Calculated properties

GGA-PBE predicts that the Mn<sub>2</sub>CoO<sub>3</sub> (001) surface (space group No. 71) (17.8 Å thick) has an electronic density of states near the Fermi level (within about 0.2 eV) of 0.620 states/eV per atom, a DOS spin polarization near E<sub>F</sub> of -7.57 % and a largest atomic spin magnetic moment of 4.487 Bohr magnetons.
GGA-PBE predicts that the YIrCoSi<sub>2</sub> (100) surface (space group No. 119) (4.0 Å thick) has an electronic density of states near the Fermi level (within about 0.2 eV) of 0.781 states/eV per atom.
GGA-PBEsol predicts that the HfZrTiN<sub>3</sub> (010) surface (space group No. 44) (6.7 Å thick) has an electronic density of states near the Fermi level (within about 0.2 eV) of 0.346 states/eV per atom.
r2SCAN+D3(BJ) predicts that ZrTiSe<sub>4</sub> (space group No. 10) has an electronic density of states near the Fermi level (within about 0.2 eV) of 0.129 states/eV per atom.
WC predicts that a slab cut parallel to the (001) plane of Te (approx. thickness 10 Å, S instead of the outermost Te) (remark: doubtful) has an electronic density of states near the Fermi level (within about 0.2 eV) of 1.009 states/eV per atom.
GGA-PBEsol gives a two-dimensional crystal of TaWSe<sub>4</sub> (space group No. 59) (1 ML) an electronic density of states near the Fermi level (within about 0.2 eV) of 0.568 states/eV per atom.
LDA predicts that the CrFeTe<sub>2</sub> (010) surface (space group No. 44) (17.1 Å thick) has an electronic density of states near the Fermi level (within about 0.2 eV) of 1.001 states/eV per atom, a DOS spin polarization near E<sub>F</sub> of -26.47 % and a largest atomic spin magnetic moment of 3.581 Bohr magnetons.
rev-vdW-DF2 gives the IrCuAl<sub>2</sub> (110) surface (space group No. 67) (10.8 Å thick) an electronic density of states near the Fermi level (within about 0.2 eV) of 0.313 states/eV per atom.
r²SCAN predicts that the (110) surface of MoGeSi (space group I4mm) (11.6 Å film) has an electronic density of states near the Fermi level (within about 0.2 eV) of 0.436 states/eV per atom.
LDA predicts that a slab cut parallel to the (110) plane of MgO (approx. thickness 14 Å, Ni instead of the outermost Mg) has an electronic density of states near the Fermi level (within about 0.2 eV) of 0.377 states/eV per atom, a DOS spin polarization near E<sub>F</sub> of -88.84 % and a largest atomic spin magnetic moment of 1.472 Bohr magnetons.
r²SCAN gives TiAu<sub>4</sub> (space group No. 87) an electronic density of states near the Fermi level (within about 0.2 eV) of 0.647 states/eV per atom.
GGA-PBEsol gives the (0001) surface of hcp Mg (space group P63/mmc) (15.5 Å film) an electronic density of states near the Fermi level (within about 0.2 eV) of 0.420 states/eV per atom.
GGA-PBEsol gives a (100) film of OsSb2 (about 9 Å thick, with Bi for the outermost Sb) an electronic density of states near the Fermi level (within about 0.2 eV) of 0.721 states/eV per atom.
GGA-PBEsol gives the SiWO<sub>4</sub> (100) surface (space group No. 65) (12.7 Å thick) an electronic density of states near the Fermi level (within about 0.2 eV) of 0.123 states/eV per atom.
GGA-PBEsol predicts that the TiSi (100) surface (space group No. 65) (5.4 Å thick) has an electronic density of states near the Fermi level (within about 0.2 eV) of 0.892 states/eV per atom.
r2SCAN+SOC predicts that the TaNbN<sub>2</sub> (11-20) surface (space group No. 187) (8.9 Å thick) has an electronic density of states near the Fermi level (within about 0.2 eV) of 0.278 states/eV per atom.
r²SCAN predicts that the Pd<sub>4</sub>S (001) surface (space group No. 114) (5.5 Å thick) has an electronic density of states near the Fermi level (within about 0.2 eV) of 0.795 states/eV per atom.
WC gives the fcc Rh (111) surface (4.4 Å thick) an electronic density of states near the Fermi level (within about 0.2 eV) of 1.851 states/eV per atom.
GGA-PBE gives the (10-10) surface of TiVC2 (space group R-3m) (4.3 Å film) an electronic density of states near the Fermi level (within about 0.2 eV) of 0.643 states/eV per atom.
GGA-PBE gives TiTaSi<sub>4</sub> (space group No. 38) an electronic density of states near the Fermi level (within about 0.2 eV) of 0.427 states/eV per atom.
GGA-PBEsol gives the PdZn (11-20) surface (space group No. 166) (7.1 Å thick) an electronic density of states near the Fermi level (within about 0.2 eV) of 0.333 states/eV per atom.
LDA predicts that the (100) surface of WGeSi (space group I4mm) (6.5 Å film) has an electronic density of states near the Fermi level (within about 0.2 eV) of 0.739 states/eV per atom.
RPBE predicts that the Ta<sub>2</sub>NbSi<sub>6</sub> (001) surface (space group No. 21) (13.1 Å thick) has an electronic density of states near the Fermi level (within about 0.2 eV) of 0.655 states/eV per atom.
LDA gives SnSTe (space group No. 156) an electronic density of states near the Fermi level (within about 0.2 eV) of 0.319 states/eV per atom.